r²SCAN gives tetragonal NaMg4Pd5(001) surface in No. 123 a work function of 2.07 eV. r²SCAN predicts that trigonal Zr3Tc2Tl(10-10) surface in No. 164 has a work function of 3.85 eV.